Relaxed structures from a DFT study of N on O's site near the interface of amorphous Al2O3 on amorphous InGa3Zn2O8

They can include metastable forms and reference structures, such as a clean host or a free molecule. Learned potentials proposed many of the starting structures, and made any amorphous part.

A periodic cell (Al104Ga60In20NO315Zn40, charge -1), relaxed in HSE06:
540
Lattice="11 11 0 -11 11 0 0 0 25.3497" pbc="T T T"
Ga -2.63 3.941 0.217
O -3.137 9.36 0.22
O 7.861 9.36 0.218
Ga -2.633 14.932 0.214
O 0.277 9.898 0.269
O 0.275 20.898 0.268
In 2.527 3.897 0.396
In 2.528 14.894 0.393
O -5.39 7.189 0.704
O 5.608 7.189 0.702
Zn -3.463 11.307 0.694
Zn 7.532 11.305 0.691
Zn -7.416 11.687 0.67
Zn 3.588 11.684 0.67
Ga -1.42 9.083 0.923
Ga -5.461 16.24 0.943
Ga 5.539 16.241 0.947
Ga -1.422 20.082 0.918
Ga 3.436 7.332 0.984
Ga 3.432 18.328 0.981
O -2.06 5.497 1.141
O 3.681 5.464 1.115
O -2.061 16.488 1.136
O 3.681 16.462 1.113
In -0.029 6.191 1.237
O 1.508 7.715 1.176
O -5.222 14.186 1.189
O 5.78 14.188 1.192
In -0.032 17.186 1.231
O 1.505 18.712 1.174
O -2.019 2.864 1.594
O -2.02 13.856 1.59
O 0.331 0.992 1.728
Zn -0.069 2.882 1.654
O -7.729 10.126 1.739
O 3.275 10.127 1.746
O 0.334 11.989 1.732
O -8.041 13.309 1.672
O 2.964 13.307 1.67
Zn -0.07 13.877 1.652
Zn -9.571 9.695 1.882
Zn 1.432 9.698 1.885
O -2.024 10.542 2.133
O 8.974 10.542 2.13
O -4.721 11.357 2.184
O 6.277 11.359 2.183
O 0.726 4.49 2.346
O -1.128 7.801 2.327
O 0.728 15.483 2.34
O -1.133 18.796 2.318
Ga -4.959 13.101 2.607
Ga 6.043 13.103 2.61
O -7.079 7.815 2.744
O 3.928 7.822 2.749
O -5.021 5.523 2.783
Zn -2.705 6.414 2.767
O -5.016 16.518 2.778
Zn -2.706 17.41 2.761
O -3.757 8.004 3.1
O 7.241 8.003 3.091
Ga -0.723 11.387 3.135
Ga 10.278 11.387 3.129
Zn -2.308 3.668 3.282
Ga -5.396 7.303 3.32
Ga 5.608 7.293 3.32
Zn -2.308 14.664 3.276
Ga -7.168 9.887 3.452
Ga 3.845 9.885 3.456
In -3.721 10.012 3.465
In 7.281 10.01 3.458
Ga -8.179 13.03 3.459
Ga 2.824 13.027 3.455
O 0.372 9.848 3.591
O 0.364 20.841 3.583
O 0.946 6.747 3.896
O -3.721 13.446 3.928
O 7.278 13.447 3.933
O -6.35 13.543 3.85
O 4.652 13.547 3.854
Zn -6.232 15.579 3.899
Zn 4.771 15.584 3.907
O 0.941 17.736 3.888
Ga -0.296 8.092 3.963
Ga -0.299 19.084 3.953
Ga 1.26 4.833 4.078
O -8.151 11.364 4.132
O 2.865 11.366 4.137
Ga 1.254 15.826 4.073
O -1.002 1.841 4.277
O -2.317 5.241 4.302
Zn 2.803 7.15 4.302
O -1.003 12.847 4.278
O -2.309 16.238 4.294
Zn 2.796 18.142 4.288
O -5.592 9.738 4.361
O 5.419 9.761 4.377
O 1.755 2.97 4.573
O 3.099 5.224 4.643
O 1.756 13.964 4.571
O 3.094 16.216 4.654
O -2.371 10.679 4.929
O 8.617 10.676 4.931
O -8.059 8.924 5.006
O 2.966 8.93 5.019
O -5.882 7.217 5.145
O 5.14 7.223 5.146
Zn -9.417 10.347 5.123
Zn 1.6 10.342 5.12
Ga -2.707 12.518 5.209
Ga 8.298 12.519 5.209
O -0.976 8.037 5.637
Ga -5.523 13.457 5.559
Ga 5.475 13.455 5.561
O -5.094 15.265 5.602
O 5.9 15.262 5.618
O -0.998 19.008 5.617
O 0.513 4.711 5.814
O 0.514 15.704 5.814
Zn -0.301 2.913 5.873
Zn -0.313 13.916 5.871
Ga -6.403 8.849 5.958
Ga 4.632 8.861 5.966
O -4.368 12.145 6.099
O 6.639 12.16 6.115
In -3.199 4.983 6.206
In -3.201 15.985 6.195
Zn 4.796 5.857 6.408
Zn 4.794 16.86 6.416
O -2.253 2.862 6.49
In 2.419 3.862 6.534
O -2.261 13.863 6.489
In 2.428 14.871 6.515
Zn -0.257 6.348 6.587
Zn -0.262 17.341 6.581
In -1.891 9.591 6.699
In 9.096 9.564 6.68
O 0.581 10.313 6.702
O -6.948 13.474 6.729
O 4.04 13.457 6.732
O 0.523 21.292 6.677
O -6.462 10.431 6.956
O 4.559 10.456 6.986
O -3.901 9.183 7.217
O 7.071 9.154 7.201
O 0.952 2.482 7.446
Ga -4.711 10.817 7.397
Ga 6.336 10.823 7.403
O 0.954 13.488 7.448
O -1.826 5.744 7.463
O 1.297 7.093 7.5
O -1.824 16.727 7.458
O 1.289 18.082 7.503
O -4.702 6.021 7.648
O 3.589 5.122 7.707
O 3.599 16.105 7.726
O -4.701 17 7.651
O -6.801 8.056 7.782
O 4.22 8.061 7.771
Ga 0.847 8.785 7.804
Zn -9.564 11.582 7.807
Zn 1.496 11.616 7.783
Ga 0.826 19.776 7.795
O 8.766 11.24 8.062
O -2.129 11.282 8.067
Ga 4.444 12.94 8.441
Ga -6.562 12.957 8.446
O -0.896 8.911 8.505
In -2.955 13.231 8.484
In 8.041 13.229 8.477
O -0.922 19.892 8.49
Ga 3.873 9.797 8.649
Zn 2.867 6.711 8.691
Ga -7.161 9.813 8.655
O -4.871 12.202 8.682
O 6.12 12.19 8.7
Zn 2.869 17.723 8.691
In -4.83 7.839 8.764
In 6.172 7.819 8.771
O -7.828 11.729 8.813
O -8.994 9.577 8.89
O 2.049 9.552 8.913
O 3.156 11.757 8.889
Ga -5.539 15.841 8.966
Ga 5.463 15.849 8.956
O -3.869 4.006 9.061
O -3.862 15.005 9.097
Ga 0.382 2.759 9.239
Zn -2.189 5.125 9.235
Ga 0.375 13.758 9.225
Zn -2.214 16.146 9.237
O -1.357 3.222 9.51
O -1.345 14.231 9.521
O 0.222 0.867 9.606
O -5.492 9.742 9.551
O 5.495 9.716 9.611
O -6.527 14.345 9.629
O 4.492 14.319 9.647
Ga 9.586 10.927 9.746
O 0.274 11.885 9.694
O 1.608 4.01 9.808
Ga -1.382 10.934 9.764
O 1.62 14.969 9.839
Ga -1.518 7.935 9.936
Ga -1.512 18.924 9.936
O -6.123 6.309 9.967
O 4.871 6.326 9.956
O -3.235 7.344 9.98
O -3.219 18.292 9.965
O -0.908 17.257 10.349
O -0.932 6.265 10.351
Zn 1.949 11.076 10.377
Zn -9.009 11.182 10.393
Zn -4.688 11.252 10.549
O -2.752 12.013 10.546
O 2.122 6.955 10.635
Zn 6.3 11.259 10.564
O 8.222 12.009 10.551
O 2.162 17.932 10.648
Ga 3.09 14.363 10.831
Ga 3.063 3.323 10.851
O -1.206 9.492 11.008
O -1.234 20.488 10.994
In 0.753 5.439 11.156
In 0.766 16.442 11.168
O -7.956 9.797 11.287
O 2.986 9.822 11.36
N -8.53 12.73 11.55
O 2.454 12.778 11.546
In -1.871 2.589 11.665
Zn -3.187 6.315 11.739
In -1.854 13.589 11.663
Ga 4.434 6.378 11.759
Zn -3.17 17.308 11.753
Ga 4.412 17.393 11.758
Ga 2.208 8.3 11.922
Ga 2.225 19.338 11.907
O -0.084 3.614 11.955
O 3.576 4.701 12.027
O -0.02 14.553 11.98
O 3.558 15.679 12.045
O -5.581 11.992 12.073
O 5.334 12.032 12.074
O -2.825 4.457 12.151
O -2.775 15.457 12.163
O -4.941 6.926 12.418
O 6.077 6.921 12.411
Zn -7.368 11.293 12.439
Zn 3.703 11.154 12.556
Ga 1.129 1.53 12.833
O -0.676 12.111 12.848
Ga 1.105 12.562 12.844
Ga -1.134 20.1 12.843
O -0.697 1.147 12.863
Ga -1.144 9.093 12.857
O 3.508 7.484 12.992
O -2.496 7.834 12.968
O 0.639 8.326 13.01
O 3.482 18.468 13.003
O -2.497 18.846 12.961
O 0.631 19.308 12.972
O 0.648 5.643 13.288
O 0.651 16.639 13.282
Ga -4.782 12.851 13.425
Ga 6.19 12.872 13.426
Ga 6.747 8.245 13.544
O -9.071 10.991 13.544
O 2.002 11.091 13.545
Ga -4.254 8.24 13.554
O -2.937 13.118 13.636
O 8.026 13.127 13.626
Al 0.046 4.053 13.667
O -4.986 14.661 13.697
O 5.987 14.676 13.708
Al 0.069 15.057 13.693
Al -3.175 4.091 13.842
Zn 4.131 4.139 13.75
O -4.378 10.026 13.82
O 6.57 10.036 13.79
Al -3.16 15.082 13.846
Zn 4.12 15.165 13.783
O 1.247 2.858 14.098
O 1.308 13.873 14.085
Al 0.724 7.048 14.283
Al 0.732 18.055 14.265
O -1.263 10.029 14.436
O 9.73 10.027 14.425
O -1.446 4.042 14.609
Ga -1.535 11.951 14.594
Ga 9.473 11.958 14.586
O -1.431 15.045 14.611
O -3.486 5.606 14.809
Al -7.244 7.502 14.835
Al 3.762 7.495 14.833
O -3.477 16.601 14.803
O 4.236 5.707 15.023
O 4.226 16.715 15.044
O -5.204 7.614 15.111
O 5.805 7.613 15.101
O -7.604 9.285 15.129
O 3.4 9.302 15.099
O -5.446 12.36 15.136
O 5.53 12.36 15.129
Al -8.961 10.465 15.174
Al 2.045 10.483 15.174
O 2.115 6.782 15.274
O -0.645 7.284 15.332
Al -4.491 10.841 15.34
Al 6.503 10.847 15.322
O 2.106 17.787 15.28
O -0.645 18.28 15.307
O 3.327 3.43 15.49
O 3.322 14.439 15.516
Al -5.1 5.797 15.645
Al -5.095 16.789 15.631
Al -2.205 6.495 15.744
Al -2.198 17.491 15.736
O -0.444 1.906 15.924
Al 1.462 2.512 15.853
Al 2.591 5.12 15.888
Al -1.014 8.999 15.937
O -2.895 11.375 15.926
O 8.096 11.381 15.908
O -0.425 12.914 15.898
Al 1.485 13.526 15.86
Al 2.582 16.135 15.905
Al -1.01 19.994 15.913
O 0.711 9.663 16.049
O -2.691 8.22 16.104
O -8.68 11.966 16.051
O 2.328 11.974 16.056
O 0.891 15.287 16.14
O -2.684 19.217 16.099
O 0.701 20.65 16.062
O 0.897 4.282 16.163
Al -6.171 13.701 16.165
Al 4.829 13.707 16.175
Al -1.118 3.577 16.404
Al -1.107 14.58 16.404
O -5.221 9.806 16.54
O 5.784 9.804 16.522
O -5.133 15.128 16.49
O 5.862 15.133 16.499
Al -4.367 8.217 16.749
Al 6.64 8.215 16.739
Al 4.119 9.363 16.736
Al -6.886 9.357 16.758
O -1.946 5.187 16.942
O -1.941 16.189 16.941
O -2.837 2.878 16.959
O -6.873 7.649 17.041
O 4.115 7.654 17.009
O -2.824 13.879 16.956
O -4.242 6.378 17.186
O -4.243 17.377 17.177
Al -3.611 4.424 17.369
Al -3.608 15.423 17.363
Al -2.933 12.221 17.484
Al 8.066 12.216 17.476
O 2.729 5.315 17.63
O -8.052 10.204 17.646
O 2.957 10.206 17.634
O 2.717 16.319 17.643
O -6.601 12.95 17.662
O 4.402 12.95 17.668
O 1.632 2.527 17.82
Al 1.206 9.625 17.781
O 1.638 13.536 17.82
Al 1.197 20.621 17.792
Al -8.23 12.031 17.92
Al 2.775 12.032 17.926
O -0.714 9.118 18.119
O -0.712 20.111 18.145
O -0.61 3.467 18.23
Al 1.259 4.352 18.213
Al 2.96 6.986 18.155
O 1.497 7.962 18.238
O -0.601 14.468 18.229
Al 1.258 15.354 18.238
Al 2.961 17.988 18.173
O -4.362 11.625 18.335
O 6.636 11.619 18.33
O 1.498 18.959 18.251
O -4.062 8.54 18.476
O 6.934 8.538 18.466
O -1.536 11.823 18.493
O 9.455 11.819 18.494
Al 0.02 1.811 18.56
O 0.211 5.745 18.576
O -10.025 11.201 18.612
O 0.986 11.204 18.605
Al 0.027 12.812 18.562
O 0.206 16.746 18.584
Al -3.653 6.838 18.94
Al -3.656 17.837 18.933
Al -1.433 5.065 18.96
Al -0.153 7.44 18.956
Al -1.438 16.066 18.963
Al -0.157 18.443 18.966
O -3.4 4.788 19.09
O -1.91 6.87 19.095
O -3.401 15.785 19.085
O -1.916 17.867 19.101
Al -5.767 12.556 19.208
Al 5.239 12.554 19.211
Al -1.438 10.254 19.347
Al -4.523 10.07 19.391
Al 6.478 10.067 19.386
Al 9.561 10.255 19.353
O -6.18 9.363 19.652
O 4.823 9.362 19.65
O -7.495 11.931 19.667
O 3.508 11.929 19.668
O 3.56 6.821 19.786
O 3.562 17.817 19.801
O 1.954 4.266 20.032
O 1.955 15.265 20.042
O -4.941 6.447 20.1
O 6.056 6.446 20.093
O -4.946 13.917 20.129
O 6.058 13.916 20.131
O -2.935 10.083 20.225
O 8.061 10.075 20.224
O 0.557 1.892 20.277
O 0.565 12.889 20.276
Al -9.93 11.149 20.491
Al 1.078 11.146 20.489
Al -4.766 15.705 20.518
Al 6.238 15.705 20.521
Al -5.997 7.84 20.642
Al 5.002 7.838 20.638
O -8.809 9.744 20.598
O 2.197 9.742 20.594
O -5.176 11.471 20.625
O 5.826 11.469 20.624
O -1.126 4.711 20.685
O 0.284 7.497 20.675
Al -7.134 10.468 20.675
Al 3.872 10.466 20.677
O -1.127 15.706 20.686
O 0.282 18.494 20.685
Al 3.022 5.49 20.787
O -0.468 10.322 20.783
Al 3.024 16.489 20.802
O -0.475 21.328 20.793
Al 1.399 3.061 21.214
Al 1.402 14.056 21.221
O 4.451 4.601 21.374
O 4.453 15.596 21.379
Al 0.144 5.827 21.529
Al 1.825 8.145 21.529
Al -4.337 12.829 21.475
Al 6.667 12.827 21.477
Al 0.144 16.824 21.534
Al 1.823 19.147 21.533
O -4.655 8.601 21.608
O 6.343 8.594 21.61
O 1.903 6.253 21.915
O -7.315 8.224 21.889
O 3.686 8.22 21.885
Al -3.295 9.579 21.887
Al 7.703 9.575 21.887
O 1.902 17.252 21.925
O -3.728 4.881 22.033
O -2.664 13.351 21.974
O 8.34 13.352 21.977
O -3.731 15.882 22.03
Al -2.042 4.223 22.145
Al -2.046 15.22 22.144
O 2.769 13.448 22.239
O -8.234 13.453 22.236
O -9.901 11.386 22.288
O 1.101 11.383 22.285
O 0.517 3.997 22.389
O 0.519 14.994 22.391
O -6.994 10.945 22.477
O 4.008 10.942 22.478
Al -0.282 10.171 22.595
Al -6.786 14.389 22.642
Al 4.218 14.383 22.645
Al -0.284 21.172 22.599
O -1.813 9.059 22.72
O -1.815 20.056 22.722
O -1.117 6.04 22.77
O -5.294 13.457 22.838
O 5.709 13.452 22.839
O -1.121 17.033 22.773
O -3.8 11.101 22.852
O 7.201 11.099 22.851
O 0.902 8.816 23.036
Al -8.431 11.833 23.036
Al 2.57 11.828 23.037
O 0.901 19.817 23.038
Al -4.349 5.774 23.438
O -5.915 6.407 23.421
O 5.083 6.404 23.423
Al -4.35 16.774 23.436
Al -1.668 7.476 23.544
Al -6.707 7.925 23.483
Al 4.293 7.924 23.481
Al -5.534 10.815 23.512
Al 5.468 10.815 23.513
Al -2.476 12.362 23.459
Al 8.524 12.36 23.46
Al -1.67 18.473 23.543
O -1.674 3.782 23.938
O -0.974 11.479 23.871
O 10.025 11.479 23.875
O -1.676 14.773 23.935
O -3.34 7.115 24.028
O -3.342 18.112 24.028
Al 0.091 3.979 24.058
O -5.538 9.156 24.141
O 5.461 9.155 24.14
Al 0.089 14.974 24.058
O -6.897 14.484 24.403
O 4.106 14.481 24.405
O 2.964 8.03 24.637
O 2.963 19.028 24.637
O -8.847 11.569 24.691
O 2.154 11.565 24.692
O -4.306 4.592 24.826
Al 1.129 8.39 24.778
Al -5.239 13.595 24.758
Al 5.765 13.594 24.761
O -4.307 15.589 24.823
Al 1.127 19.39 24.778
O -5.83 11.867 24.896
O 5.173 11.865 24.898
O -3.42 12.912 24.86
O 7.582 12.912 24.861
O 0.969 5.156 25.013
O -0.66 7.708 24.989
Al -4.348 8.194 25.05
Al 6.651 8.193 25.049
O 0.968 16.151 25.01
O -0.662 18.706 24.987
O 0.56 2.603 25.062
O 0.561 13.598 25.062
Al 0.44 0.758 25.212
Al 0.44 11.755 25.214
